First-principles data

crystal  space group  system  functional  remark  result
amorphous oxide with a metal composition of In:Ga:Zn = 5:1:6  -  Zn atom (bonded to 5 O; 3.96 Å from the defect) at an O vacancy (charge 0; the missing O was bonded to 4 Zn; nearest metals Zn at 1.6 Å, Zn at 1.6 Å, Zn at 1.7 Å, Zn at 2.1 Å and Ga at 3.5 Å)  HSE06 on r²SCAN geometries  such values missed their lab check; a learned potential made the glass  ⁶⁷Zn NMR quadrupolar coupling parameter C_Q 19.2 MHz
reaction of Si(OH)3-OH with H3PO4 in water that breaks the Si-O bond  -  +1 explicit H2O, [etchant] = 1 M, associative route  DLPNO-CCSD(T)/CBS//B3LYP-D4 plus ωB97M-V/SMD solvation  this method missed its lab check; the change with temperature is unreliable  log10 of the per-bond transition state theory rate in s⁻¹ at 80 °C in 1 M etchant 2.1; log10 of the per-bond transition state theory rate in s⁻¹ at 160 °C in 1 M etchant 2.2
2L WSSe (SeWS–SWSe, AbA BcB stacking)  -  layers pressed together at 4 GPa, registry given from bottom to top, anions as capital letters  rev-vdW-DF2 with spin-orbit coupling  not checked against measurements  energy splitting of the two highest occupied bands at K 140 meV; V_top − V_bottom (mean electrostatic potential at each layer's atoms) -125.4 mV
AlN  -  Pt_Al defect, charge -1, spin 1, about Cs symmetry, nucleus: Pt with 4 N at 2.11 to 2.17 Å, part of the defect and with the most spin  r²SCAN on HSE06 geometries  transition-metal guests' couplings missed their lab check; much of the isotropic part may be the PAW potential's error; the orbital term is left out, and may be large; in a test radical the isotropic part was over 25% off the all-electron value  isotropic hyperfine interaction a_iso with platinum-195 -361 MHz
HfO2  Pca21, No. 29  F_O-Vac_O associate, charge 0, spin 1/2, on the O site with 3 Hf at a mean 2.10 Å and the O site with 4 Hf at a mean 2.18 Å, about C1 symmetry, nucleus: Hf with 6 O at 2.09 to 2.23 Å, 3.33 Å from the atom with the most spin  HSE06 hybrid DFT  the electron may be partly the host's own  spin density integrated over the atom's Voronoi cell 0.154 electrons; site-projected net spin of p character (PAW sphere) 0.002 electrons; d contribution to the site's PAW-sphere spin magnetisation 0.100 electrons
AlTi  P4/mmm, No. 123  freestanding 3.01-nm-thick (111)-oriented thin film, 13 atomic layers thick, transport along [1-10] at 300 K, indices refer to the four-atom unit cell  RPBE on rescaled r²SCAN geometries  not checked against measurements; functionals differ widely on its moments  width-normalized ballistic conductance at ΔE_F = -0.2 eV 23.2 G₀/nm; width-normalized ballistic conductance at ΔE_F = -0.1 eV 22.6 G₀/nm; width-normalized ballistic conductance at ΔE_F = +0.1 eV 20.5 G₀/nm; width-normalized ballistic conductance at ΔE_F = +0.2 eV 20.2 G₀/nm
gas-phase ligand exchange between MoH2Cl2 and SiH4 to form MoH3Cl and SiH3Cl  -  -  ωB97X-D3(BJ)  -  Mo–Cl interatomic distance for the bond that reacts in the first reactant 2.23 Å; MBO of the reacting Mo–Cl bond in reactant 1 1.09; q(Mo) (Hirshfeld, reactant 1) 0.56 e; r(Si-H) for the reacting bond of reactant 2 1.48 Å; MBO of the reacting Si–H bond in reactant 2 0.96; net atomic charge of Si in the second reactant from Hirshfeld analysis 0.29 e
Ge(111), with one H on each top Ge atom  -  etch step (*Ge)SiBr3 + HF(g) → *GeH + SiBr3F(g) (HF breaking the last Si-Ge back bond), 1.25 nm² cell  transition-state theory on r²SCAN+rVV10  this method missed its lab check on barriers  log10 of the reaction rate per free site in s⁻¹ from the gas phase at 1 Torr and 25 °C -22.8; log10 of the reaction rate per free site in s⁻¹ from the gas phase at 1 Torr and 250 °C -11.9; log10 of the reaction rate per free site in s⁻¹ from the gas phase at 1 Torr and 600 °C -6.0; log10(k/s⁻¹) for barrier crossing from the adsorbed state at 25 °C -17.5; log10(k/s⁻¹) for barrier crossing from the adsorbed state at 250 °C -5.2
reactant complex for gas-phase abstraction from Al(C2H5)3 by CF3 to give Al(C2H4)(C2H5)2 and CHF3  -  multiplicity: doublet  ωB97X-D3(BJ)  -  r_C–H (bond cleaved in the reaction) 1.10 Å; C–H Mayer BO (bond cleaved in the reaction) 0.97; distance between the C and H atoms that become bonded in the reaction 2.89 Å; MBO(C–H) for the bond formed during the reaction 0.00
nitrided SiO2 on Si0.75Ge0.25(110) pseudomorphic to Si  -  O atom (bonded to 2 Si at 1.61 to 1.64 Å with an angle of 159°; 3.1 Å from the defect's centre; 0.7 Å into the amorphous SiO2 from the interface) at a Si dangling bond (backed by two Si and one Ge) (charge 0; spin moment 1 μB; 0.7 Å into the Si0.75Ge0.25 from the interface) in a stack  r²SCAN ΔSCF on HSE06 geometries  atoms' shifts narrowly missed their lab check; one small model of the interface; the mean of any spin-split line  change in the same atom's O 1s binding energy on introducing the defect -0.02 eV
added Rh atom in a-Na2Si2O5  -  net charge -1, mean of per-cell minimum-energy sites  r2SCAN meta-GGA  this method missed its lab check; a learned potential made the glass  separation of the rhodium atom from its closest neighbor 2.03 Å
reaction Ti(N(CH3)2)3Cp(g) + 1/2 Si2Cl6(g) → TiSi(s) + 4 C2H4(g) + 3 HCN(g) + 1/2 H2(g) + 3 HCl(g)  -  -  rev-vdW-DF2  this method missed its lab check, putting depositions too far uphill  electronic contribution to the reaction energy 10.30 eV; free energy change of the reaction at 200 °C, 1 bar of each gas 2.85 eV; free energy change of the reaction at 300 °C, 1 bar of each gas 1.49 eV; free energy change of the reaction at 400 °C, 1 bar of each gas 0.14 eV